Computed values

[r²SCAN] monoclinic Ag2Au2In(010) slab [C2/c]: surface formation energy = 0.8 J m⁻²
[r²SCAN] hexagonal Ba3Ta4O12(10-10) slab [P-6m2] (remark: may be polar): surface formation energy = 1.1 J m⁻²
[r²SCAN] Co4ZnSi3 [R3], (01-12) surface: surface formation energy = 2.1 J m⁻²
[r²SCAN] BaPd2InSn [P4/nmm], (100) surface (remark: perhaps lowered by a distortion): surface formation energy = 0.8 J m⁻²
[r²SCAN] rhombohedral LiSr3RuO6(11-20) slab [R-3c]: surface formation energy = 1.1 J m⁻²
[r²SCAN] monazite lanthanum chromate(V), (102)-oriented surface: surface formation energy = 0.7 J m⁻²
[r²SCAN] monoclinic CaLaMgTaO6(10-1) slab [Pc]: surface formation energy = 1.4 J m⁻²
[r²SCAN] Mn3FeAl4 [P4/mmm], (104) surface: surface formation energy = 1.6 J m⁻²
[r²SCAN+rVV10] cubic Li2CuSb(110) slab [F-43m]: surface formation energy = 0.7 J m⁻²
[r²SCAN] cubic In4GeS4(111) slab [Pa-3] (remark: may be polar): surface formation energy = 0.7 J m⁻²
[r²SCAN] CaTi2N3 [Immm], (001) surface: surface formation energy = 1.5 J m⁻²
[r²SCAN+rVV10] orthorhombic MoGa2(111) slab [Fddd]: surface formation energy = 1.8 J m⁻²
[r²SCAN+rVV10] anti-K2NiF4-type Ba4As2O(001) slab: surface formation energy = 0.5 J m⁻²
[r²SCAN] monoclinic Li2TeS3(011) slab [P21/c]: surface formation energy = 0.2 J m⁻²
[r²SCAN+rVV10] tetragonal Pb4Se3S(001) slab [P4/mmm]: surface formation energy = 0.4 J m⁻²
[r²SCAN] cubic NbCoSn(331) slab [F-43m], spin polarisation off (remark: may be polar): surface formation energy = 2.4 J m⁻²